Simulation summary

compound & space group & case & method & remark & result \\
\hline
LiCuFBr & P3m1 & - & GGA-PBEsol & doubtful: the gap is so narrow that the bands may be inverted & hole mass (harmonic mean over directions) 1.693 m_e \\
GaInB2N4 & P2/m & - & MACE-MPA-0 (machine-learned potential) & - & volume 11.7 Å³ per atom \\
LiBiSe₃ & R3̄c & - & GGA-PBE & - & density of states within about 0.2 eV of the Fermi level 0.633 states/eV per atom \\
SnWS₂Se₂ & - & nanosheet & DFT-LDA & - & work function 5.81 eV \\
WNbC & P3m1 & - & PET-OMat-S (machine-learned potential) & - & lowest optical phonon at the zone centre (negative if imaginary) 144.1 cm⁻¹ \\
Sn₃SSeTe & C2 & ordering with C2 symmetry, 57% of pairs unlike & PET-OMat-S (machine-learned potential) & - & energy relative to the Imm2 order -5.676 meV/atom \\
W₂Mo₂SSe₇ & P3m1 & -2.4% biaxial strain parallel to (0001), zero out-of-plane strain & PBE+D3(BJ) & - & mean distance to the nearest neighbour 2.496 Å; shortest distance from S to its first shell of neighbours 2.397 Å; longest distance from S to its first shell of neighbours 2.397 Å \\
BiSbSe₂Te & - & nanosheet & GGA-PBE & - & ionization energy 5.66 eV \\
TiSiC₂ & P3m1 & biaxial ε_∥ = +1.2%, (0001) plane & GGA-PBE & - & strain normal to the (0001) plane -0.666 % \\
ScZrVMn & Pmmm & - & DFT-LDA & not the ground state; doubtful: it includes the strain energy of another functional's geometry & formation energy 0.26 eV per atom \\
AuCu3-type LaPd₃ & - & biaxial ε_∥ = -2%, (001) plane & GGA-PBE & without LO-TO splitting & highest zone-center phonon 163 cm⁻¹ \\
La₂NiSiS₆ & P4/mmm & external pressure of 5 GPa & PET-OMat-S (machine-learned potential) & - & volume 18.3 Å³ per atom \\
ZrGeO₄ & P4̄m2 & - & PW91 & - & lowest optical phonon at the zone centre (negative if imaginary) -47.05 cm⁻¹ \\
ZrTaSi₂ & Pmm2 & - & PET-OMAD-S (machine-learned potential) & doubtful: it relaxed to a cell whose proportions differ from the given one's by over 8% & shear modulus (Hill average) 67.13 GPa; Young's modulus (Hill average) 174.0 GPa; Poisson's ratio (Hill average) 0.296; longitudinal speed of sound in a polycrystal 5.348 km/s; transverse speed of sound in a polycrystal 2.878 km/s; elastic Debye temperature 373.4 K \\
ordered GeS₀.₂₅Se₀.₇₅ & Pm & biaxial ε_∥ = -0.5%, (001) plane & rev-vdW-DF2 & - & volume 22.8 Å³ per atom \\
rock-salt NbC & Fm3̄m & +2.25% biaxial strain parallel to (001), zero out-of-plane strain & GGA-PBE & - & density of states within about 0.2 eV of the Fermi level 0.393 states/eV per atom; mean Fermi velocity 7.693 10⁵ m/s; energy relative to the unstrained cell 24.29 meV/atom; mean in-plane stress, positive in tension 15.53 GPa \\
HfZrTi2O8 & Cmm2 & - & revTPSS & - & calculated smallest direct gap 2.515 eV \\
PdNi₃Ge₄ & Pm & [100] axis strained uniaxially by -1% & SevenNet-0 (machine-learned potential) & - & energy relative to the unstrained cell 0.232 meV/atom; uniaxial stress, positive in tension -0.526 GPa \\
Ta₃VN₄O₄ & Cm & uniaxial [010] strain of +3%, laterally clamped & GGA-PBEsol & - & energy relative to the unstrained cell 11.59 meV/atom; uniaxial stress, positive in tension 9.991 GPa \\
NiPdGeSi & Pm & - & DFT-LDA & - & density 8.191 g/cm³; mean distance to the nearest neighbour 2.334 Å; lattice constant a 5.408 Å; lattice constant b 3.396 Å; lattice constant c 5.869 Å; β of the conventional cell 90.44 ° \\
GaTe & - & nanosheet & GGA-PBEsol & - & electron affinity 3.83 eV \\
SnHfO3 & R-3 & +3% biaxial strain in the (0001) plane, other dimensions held & rev-vdW-DF2 & - & hole mass (harmonic mean over directions) 0.645 m_e; energy relative to the unstrained cell 18.92 meV/atom; mean in-plane stress, positive in tension 5.817 GPa \\
YPaO₄ & I4₁/amd & biaxial ε_∥ = +4.5%, (001) plane & r2SCAN meta-GGA & - & static dielectric constant 31.5 \\
CoPt₂Ni & Pmmm & - & GGA-PBEsol & - & density of states within about 0.2 eV of the Fermi level 1.173 states/eV per atom; mean Fermi velocity 3.031 10⁵ m/s; spin polarisation near the Fermi level -55.85 %; largest spin moment on one atom 1.991 μB \\
Bi₃SbTe₆ & - & nanosheet, biaxial in-plane strain ε = +1% & GGA-PBEsol & - & electron affinity 4.57 eV \\
HfWTi₂O₈ & Cmm2 & - & GGA-PBE & - & density of states within about 0.4 eV of the Fermi level 0.383 states/eV per atom; spin polarisation near the Fermi level 44.65 %; largest spin moment on one atom 0.399 μB \\
Zn₂GeSiN₄ & Pc & biaxial ε_∥ = +1%, (100) plane & GGA-PBE & - & volume 11.3 Å³ per atom \\
beta-NiMn & - & shear strain of +3% between the [001] and [110] directions & rSCAN & - & magnetic moment 2.38 μB per atom \\
Ruddlesden-Popper Sr₂MoO₄ & - & biaxial ε_∥ = -1.6%, (100) plane & SevenNet-l3i5 (machine-learned potential) & - & energy relative to the unstrained cell 5.028 meV/atom; mean in-plane stress, positive in tension -3.025 GPa \\
In2SeS & Pmn21 & -0.8% biaxial strain in the (001) plane & r2SCAN meta-GGA & - & longest distance from Se to its first shell of neighbours 2.668 Å; strain normal to the (001) plane 0.270 % \\
HfSnO4 & Cmmm & +1.6% biaxial strain in the (100) plane & AM05 & - & hole mass (harmonic mean over directions) 1.781 m_e; energy relative to the unstrained cell 9.928 meV/atom; mean in-plane stress, positive in tension 7.667 GPa \\
rammelsbergite (NiAs2) & Pnnm & +1.6% biaxial strain in the (001) plane & GGA-PBEsol & - & density of states within about 0.2 eV of the Fermi level 0.414 states/eV per atom; energy relative to the unstrained cell 4.956 meV/atom; mean in-plane stress, positive in tension 3.095 GPa \\